CaZrP2O8 [C2/m] by DFT-PBEsol -> lowest zone-center optical phonon frequency (negative if imaginary) 45.57 cm^-1, average ε_∞ 3.182, orientationally averaged refractive index in the long-wavelength limit 1.784
cubic Au2In [Fd-3m, cubic] by HISS -> lowest zone-center optical phonon frequency (negative if imaginary) -54.42 cm^-1
spinel CdIn2O4 [Fd-3m], -1% uniaxial strain along [001] by PET-OMat-S (machine-learned potential) -> lowest zone-center optical phonon frequency (negative if imaginary) 78.35 cm^-1
HfPtS2Se2 [P-3m1] by rVV10 -> lowest zone-center optical phonon frequency (negative if imaginary) 22.90 cm^-1
triclinic K4NiP2S8 [P-1, triclinic] by DFT-HSE06 -> lowest zone-center optical phonon frequency (negative if imaginary) 38.03 cm^-1
cubic Pd2AgSn [Fm-3m, cubic] by MACE-MPA-0 (machine-learned potential) -> lowest zone-center optical phonon frequency (negative if imaginary) 102.3 cm^-1
rhombohedral VPbO2 [R-3m, rhombohedral] by CHGNet 0.3.0 (machine-learned potential) -> lowest zone-center optical phonon frequency (negative if imaginary) -46.80 cm^-1
trigonal NaInSnF6 [P312, trigonal] by DFT-r2SCAN -> lowest zone-center optical phonon frequency (negative if imaginary) 47.98 cm^-1